Calculated properties

HSE predicts that the (11-20) surface plane of CuNi2Ru in R3m, No. 160 (6.4-Å-thick slab) (remark: doubtful: it includes the strain energy of another functional's geometry) has a surface formation energy of 1.70 J/m^2.

vdW-DF3-opt1 gives Cr substituting for Mo (next to 2 Mo, 4 Nb and 2 Ti) in TiNb2Mo5 in I4/mmm (10% Cr) (remark: doubtful: the k-mesh, or the interpolation on it, may be too coarse) a DOS near EF (about ±0.4 eV) of 0.834 states/eV per atom.

MS-B86bl predicts that L12 Al3Yb has a DOS near EF (about ±0.2 eV) of 0.267 states/eV per atom and a mean Fermi velocity ⟨vF⟩ of 10.15 10⁵ m/s.

MS1 predicts that a neutral Ni-on-Ga antisite defect (4-fold site) in Ga3InNi4La2 in P-4m2, No. 115 (30 atoms per supercell, pure elements as reference) (remark: doubtful: it includes the strain energy of another functional's geometry) has a defect formation enthalpy ΔHf of 1.43 eV.

r2SCAN+rVV10 predicts that the (0 0 1) surface plane of IrFe2 in C2/m, No. 12 (11.7-Å-thick slab) has a surface formation energy of 3.01 J/m^2.

HSE gives Se substituting for S in RbTlS in P3m1 (1 in 9) a calculated widest band gap in the vicinity of the Fermi level of 2.131 eV and a calculated energy gap between occupied and unoccupied states of 2.131 eV.

r²SCAN gives Ba2PtZn3Ga4 in P-4m2 a DOS near EF (about ±0.4 eV) of 0.437 states/eV per atom.

HSE predicts that a Ni dopant on a Co site (14-fold site) in Al5Co2RhRu2 in P1, No. 1 (1 in every 6 substituted) has a DOS near EF (about ±0.4 eV) of 0.190 states/eV per atom.

PET-OMAD-S (machine-learned potential) gives Y substituting for Sr in SrCaBi6 in P4/mmm (1 in 4) a substitutional energy of 0.23 eV.

PET-OMat-S (machine-learned potential) predicts that the (11-20) surface plane of ZnMg5 in P-6m2, No. 187 (9.4-Å-thick slab) has a surface formation energy of 0.64 J/m^2.

LDA predicts that an In dopant on a Pb site in PbMgF6 in R-3, No. 148 (1 in every 4 substituted) has a calculated widest band gap in the vicinity of the Fermi level of 3.013 eV and a calculated energy gap between occupied and unoccupied states of 0.000 eV.

r2SCAN+rVV10 predicts that a neutral Te-site vacancy (site 3 of 7) in ordered WS0.25Te1.75 in P3m1, No. 156 (36-atom simulation cell) has a net magnetic moment of the simulation cell (spin only) of 0.000 μB and a maximum atom-resolved spin moment of 0.000 μB.

r²SCAN gives Au substituting for Cu in Mg2NiCu in Fm-3m (1 in 8) a DOS near EF (about ±0.4 eV) of 0.427 states/eV per atom.

AM05 predicts that a neutral Pt-on-Hf antisite defect in Al3NiPt2Hf3 in P31m, No. 157 (27-atom simulation cell) has a DOS near EF (about ±0.4 eV) of 0.480 states/eV per atom.

GLLB-SC predicts that SrCaSe3S in Aem2 has an average electron effective mass of 0.43 m_e.

r2SCAN+rVV10 gives NiY6Br10 in P-1, No. 2 a calculated smallest valence-to-conduction band gap at the same k-point of 0.649 eV.